Simulation summary

With DFT (r2SCAN), we obtain for trigonal Os2SrO6 (P-31m, no. 162) a largest atomic moment of 1.19 μB, a magnetisation of 0.00 T and a lead of parallel spins over the best other order of -328 meV per magnetic atom.
With r2SCAN+rVV10, we obtain for orthorhombic GaOCl (Pca2_1, no. 29) a density of 3.44 g/cm³, an energy above competing phases of 0 meV/atom and a cohesive energy of 4.20 eV/atom.
Calculations on monoclinic BeLiBO3 (Cc, no. 9) with DD-r2SCANH yield an excess of the least direct gap over the band gap by DD-r2SCANH of 0.21 eV.
With DFT (r2SCAN), we obtain for hexagonal InNaTeSe (P6_3/mmc, no. 194) a density of 5.22 g/cm³, an energy above competing phases of 60 meV/atom and a cohesive energy of 2.89 eV/atom.
With DFT (PBE), we obtain for monoclinic FeY2LiO6 (P2_1/c, no. 14) a largest atomic moment of 2.18 μB, a magnetisation of 0.00 T and a lead of parallel spins over the best other order of -10 meV per magnetic atom.
Calculations on LaCuSb (P63/mmc) with DFT (r2SCAN) yield a bulk modulus of 79 GPa.
With hybrid DFT (HSE06), we obtain for triclinic Cr2Fe3Cu5S10 (P1, no. 1) a largest atomic moment of 3.68 μB and a magnetisation of 0.00 T.
Experiment gives Gd2S3 (Pnma) a density of 6.15 g/cm³ (orthorhombic). Calculations on orthorhombic Gd2S3 (Pnma, no. 62) with hybrid DFT (HSE06) yield a calculated least direct gap of 1.35 eV and a density of 6.13 g/cm³.
With DFT (r2SCAN), we obtain for hexagonal NiFeAs (P-62m, no. 189) (remark: the magnetic order is undecided) a size of the spin polarisation at Fermi level of 17 %.
With DFT (r2SCAN), we obtain for monoclinic OsSbSe (P2_1/c, no. 14) a net magnetic moment of 0.00 μB/atom.
Calculations on GdMg (P4/mmm) with DFT (r2SCAN) yield a shear modulus of 24.6 GPa and a Young's modulus of 62 GPa.
With r2SCAN+rVV10, we obtain for triclinic BiAgCs2F11 (P1, no. 1) a volume of 18.4 Å³/atom.